First-principles data

| formula | space group | system | method | remark | result |
|---|---|---|---|---|---|
| ScAl | Pm3̄m | freestanding 1.91-nm-thick (110)-oriented thin film, thickness of 8 atomic planes | r²SCAN | - | geometry-optimised interlayer separation (layers 1 and 2 from the top) 2.400 Å; geometry-optimised interlayer separation (layers 2 and 3 from the top) 2.446 Å; geometry-optimised interlayer separation (layers 3 and 4 from the top) 2.367 Å |
| cobalt disilicide (CoSi₂) | Fm3̄m | (111) cleavage through a layer of substitutional Al on Si sites, fluorite (C1) structure, 2.05 Al atoms/nm², i.e. 1 per 4 primitive cells of the cleavage plane, no net charge in the cell, fracture between atomic planes separated by 1.53 Å, both surfaces terminated by Si, Al located on the relaxed fracture surface | r²SCAN | - | work function φ (of the face with Al) 4.88 eV |
| HfF₄ in amorphous form | - | ligand transfer F* + SiCl2(CH3)2 → Cl* + SiFCl(CH3)2, which hands Cl to a top Hf atom (originally bonded to 6 F), 1.39 nm² surface cell | RPBE//r2SCAN+rVV10 | not checked against measurements; one site of one small amorphous model | energy of the lowest-energy bound state located relative to the separated reactants -0.33 eV; reaction energy from the deepest bound state found to the separated products 0.25 eV |
| SnF₄ in its bulk form | I4/mmm | etch reaction SnF4(s) + 3 C2H6(g) → SnF(C2H5)3(g) + 3 HF(g) | ωB97M-V//r2SCAN+rVV10 | only r2SCAN+rVV10 has a lab check's verdict | overall reaction energy per removed atom 3.92 eV |
| amorphous GeS₂ network | - | one triplet O2 molecule, at one cell's bottleneck, in a ring of 9 Ge and 9 S atoms, centred 2.48 Å from the nearest atom of the undisturbed glass, closest contact O to S 3.00 Å, at the transition state | r2SCAN+rVV10 | a learned potential made the glass; the search can miss sites where the gas takes an electron or reacts; the top is approximate, as no saddle converged | harmonic vibrational frequency of the guest's highest mode with the glass atoms frozen 1600 1/cm; ω_harm of the guest (2nd highest mode, fixed host) 150 1/cm; 3rd highest harmonic frequency from the guest-only partial Hessian 130 1/cm; 4th highest harmonic eigenfrequency of the guest with the glass immobilised 110 1/cm; 5th highest harmonic eigenfrequency of the guest with the glass immobilised 80 1/cm |
| ferroelectric Pca2_1 HfO₂(111) film sandwiched between Ru(0001) electrodes under short-circuit conditions | - | 6 cation planes thick, hcp Ru strained to fit the film, abrupt single-domain model, polarization counted from cubic fluorite, with 1/2 N added for each outermost cation at its top interface | RPBE on r2SCAN+rVV10 geometries | not checked against measurements | average electron barrier of the two contacts, poled up minus poled down -0.05 eV; Eup − E_down per unit area -0.36 J m-2 |
| a Ga vacancy with added H near the interface of amorphous HfO2 on amorphous InGaZnO4 | - | 1.0 Å into the amorphous InGaZnO4 from interface 1 | r²SCAN | one site in one model; includes a wider rearrangement of the stack; an unsure charge correction; a broken-symmetry spin state; its depth differs with its charge; not checked against measurements | energy gain on capture of a free H atom (positive if bound) without change of the charge state +1 5.71 eV |
| amorphous La₂Si₂O₇ network | - | reaction Si-O + HBr → Si-Br + H-O of one molecule with one Si-O bond, one bond selected for low ETS, r = 1.66 Å, CN(attacked Si) = 4 O, CN(leaving O) = 2 Si, θ(Si–O–Si) = 123° | transition-state theory on r2SCAN+rVV10 | not checked against measurements; a learned potential made the glass; other bonds change too; may be several orders of magnitude too high; the search is unsure in glasses with a metal; the highest of 2 saddles; rough, as the saddle's unstable mode wasn't resolved; no tunnelling or back reaction | decadic logarithm of the rate in s⁻¹, normalised per bond, with the dissolved molecules in equilibrium with 1 bar of gas at 25 °C -18.2 |
| Pca2₁ Hf₀.₂₅Zr₀.₇₅O₂ with 6.25% Gd on cation sites, compensated by vacancies on 1.56% of O sites | - | cell and ions relaxed to zero stress, single Zr₂₃Hf₇Gd₂O₆₃ SQS cell | HSE | not checked against measurements; 4f levels left out | calculated band gap Eg (counting any defect levels) 4.95 eV |
| bare tetragonal SrTiO3(001), TiO2-ended | - | ordered monolayer of the alcohol C12H26O (R-OH → RO* + H*, R = dodecyl, H* on a surface anion), packing density 4.95 molecules/nm², 3 per supercell | rev-vdW-DF2 | this kind of calculation missed its lab check; protons moved, so the layer isn't quite the equation's product | adlayer thickness from the outermost atom of the uncoated surface to that of the adsorbates, disregarding hydrogen 14.8 Å |
| Pca2₁ Hf₀.₅Zr₀.₅O₂ with 12.5% Gd on cation sites, compensated by vacancies on 3.12% of O sites | - | (111) thin film, +2% epitaxial strain, one Hf₁₄Zr₁₄Gd₄O₆₂ SQS supercell, lowest unconstrained path found for ferroelectric switching of 32 f.u. | HSE06 on r2SCAN+rVV10 geometries | the polar phase is strongly distorted; 4f levels left out | calculated band gap Eg (at the transition state) 4.93 eV |
| Pca2₁ Hf₀.₅Zr₀.₅O₂ with 3.12% Sr on cation sites, compensated by vacancies on 1.56% of O sites | - | +1% biaxially strained (001) film, disorder represented by a single Zr₁₆Hf₁₅SrO₆₃ SQS, concerted polarization flip via Pbcm as the oxygens pass between cations from one side of their plane to the other | r2SCAN+rVV10 | - | transition-state cell volume normalized per cation site 33.31 Å3; calculated band gap Eg (at the transition state) 3.70 eV |
| N vacancy plus F close to the interface between SiO₂ and a polar face of GaN | - | depth 3.9 Å in the GaN, Ga-polar (0001) face against SiO₂, interface 1 | TASK | one site in one model; the same calculation in HSE06 missed its lab check | +2/0 CTL relative to the GaN VBM 2.23 eV |
| •C≡Si3 defect near the interface of SiO₂ on polar-face 4H-SiC in model 4 | - | 0.7 Å into the 4H-SiC from interface 2, the C face, (000-1), of 4H-SiC against SiO2, total charge 0, reaction: C• + H2 → C-H + H | r2SCAN+rVV10 | one path at one site in one model; the same calculation in HSE06 missed its lab check | IS energy referenced to the separated reactants, neutral dangling bond and gas-phase H₂ -0.10 eV; energy at the top of the minimum-energy path relative to the unreacted neutral dangling bond and isolated H₂ 0.30 eV; EFS relative to neutral DB + H₂(g) 0.04 eV; reaction energy ΔEr with non-interacting reactants and non-interacting products 0.21 eV |
| CuCl on hydrogen-covered, Al-terminated θ-CuAl₂(001) (H coverage 19.2 nm⁻²) | - | surface cell area 1.46 nm² | rev-vdW-DF2 | - | minimum adsorbate–surface Cu–Al distance 2.47 Å; shortest Cu(adsorbate)–Cu(surface) bond length 2.58 Å; minimum adsorbate–surface Cl–Al distance 2.20 Å; Cu–Cl bond distance in the adsorbate 2.56 Å |
| wurtzite aluminium nitride | - | Hf-N pair (Hf_Al–Nᵢ), lowest formation energy configuration for each q | r²SCAN | not checked against measurements | defect relaxation volume for q = 0 17.1 Å3; dE_f/dε for biaxial strain in the (001) plane, tension positive, q = 0 -505 meV/%; rate of change of the formation energy with uniaxial-stress tensile strain along [100], q = 0, lowest value over orientations -187 meV/%; strain sensitivity of the defect formation energy under [100] uniaxial tensile stress, signed maximum over orientations (q = 0) -177 meV/% |